WC predicts that a Zn(Ag) center (next to 8 Ag and 4 Sn) in triclinic Ag5Sn2 (P-1, no. 2) (site fraction 1/20) (remark: doubtful: it includes the strain energy of another functional's geometry) has a substitutional energy of 0.1 eV.
DFT-HSE06 predicts that a (010) film of CaAuZn2 (about 10 Å thick (on the ordered crystal's own axes)) has a work function of 2.8 eV.
MACE-MPA-0 (machine-learned potential) gives orthorhombic Cd2Hg4Zn6Te3Se9 (Fmm2, no. 42) an incompressibility of 45 GPa.
DFT-PBEsol gives a neutral Mg-on-Cd antisite (site 1 of 2) in MgCd2Zn3Se6 (P3m1) (36-atom cell) a theoretical widest band gap in the vicinity of the Fermi level of 0.951 eV and a theoretical E_gap (HOMO-LUMO) of 0.951 eV.
DFT-HSE06 gives tetragonal FeCoHfSi2 (I-4m2, no. 119) (remark: doubtful: it includes the strain energy of another functional's geometry) a formation energy of -0.4 eV/atom.
DFT-PBEsol predicts that a neutral Se vacancy (site 2 of 2) in Y4SiSe3 (I4/mmm) (32-atom cell, from the pure elements) has a formation energy of 4.2 eV.
DFT-HSE06 gives a Ga(Si) center (site 1 of 2) in trigonal Ti2SiMoC4 (P3m1, no. 156) (site fraction 1/6) a substitutional energy of 0.6 eV.
DFT-PBEsol gives orthorhombic V2AgS4 (Imm2, no. 44) an average DOS within approximately ±0.4 eV of the Fermi level of 0.589 states/eV per atom.
DFT-PBEsol predicts that monoclinic YCo4Ni8 (C2/m, no. 12) has a lattice parameter along the a axis of 9.333 Å, a unit-cell parameter b of 8.131 Å and a unit cell dimension c of 4.581 Å.
DFT (LDA) gives a Ba(Rb) center in monoclinic RbBeCl3 (C2/m, no. 12) (site fraction 1/6) (remark: doubtful) a total magnetic moment per cell of 0.169 Bohr magnetons and a largest atomic spin magnetic moment of 0.010 Bohr magnetons.
MACE-MPA-0 (machine-learned potential) gives monoclinic CaSnHgO2Cl2 (Cm, no. 8) a volume of 21 Å³ per atom.
DFT-PBEsol gives orthorhombic LaScAl2O6 (Imm2, no. 44) a formation energy of -3.3 eV/atom.
DFT-HSE06 predicts that tetragonal Sc5PtIn4 (110) (P4/mmm, no. 123) (9.2 Å thick film) has a work function of 3.7 eV.
DFT (LDA) predicts that monoclinic AgBi2S3Cl (010) (P2_1/m, no. 11) (7.9 Å thick film) has a CBM depth below vacuum of 4.4 eV.
vdW-DF-cx gives a Va(Ge)[0] center (next to 3 Si and 1 Sn) in monoclinic ordered Sn0.2Ge0.6Si0.2 (Cm, no. 8) (30-atom supercell) an average DOS within approximately ±0.4 eV of the Fermi level of 0.225 states/eV per atom.
DFT (LDA) predicts that the (11-20) surface of NaLiZnTe2 (P3m1) (6.6 Å film) (remark: doubtful: it includes the strain energy of another functional's geometry) has a surface energy σ of 0.4 J m-2.
DFT-PBEsol gives monoclinic MnCu3Fe2Ge6 (C2/m, no. 12) a theoretical electronic band gap of 0.0 eV.
DFT-PBEsol gives monoclinic CoNi2Al4 (100) (C2/m, no. 12) (8.7 Å thick film) a surface energy σ of 1.7 J m-2.
mBEEF gives a neutral Nb-on-Ca antisite (site 1 of 2) in Ca4HfNb3N8 (R-3m) (32-atom cell) an average DOS within approximately ±0.4 eV of the Fermi level of 0.326 states/eV per atom.
MS-PBEl predicts that the (11-20) surface of WAlN2 (P3m1) (7.5 Å film) has a work function of 3.5 eV.
DFT-HSE06 gives tetragonal AlTiTaO6 (100) (P4_2nm, no. 102) (9.2 Å thick film) a CBM depth below vacuum of 4.8 eV.
DFT-r2SCAN gives Ir substituting for Al in B2 CoAl (Pm-3m) (1 in 16) an average DOS within approximately ±0.4 eV of the Fermi level of 0.598 states/eV per atom.
DFT-r2SCAN gives an In(Hf)[0] center in tetragonal Hf2In4Ga (P4/mbm, no. 127) (28-atom supercell, referenced to the pure elements) a formation energy of 1.6 eV.
DFT (LDA) predicts that monoclinic Fe2Pd8Al (100) (C2/m, no. 12) (19.8 Å thick film) (remark: doubtful: it includes the strain energy of another functional's geometry) has a surface energy σ of 2.4 J m-2.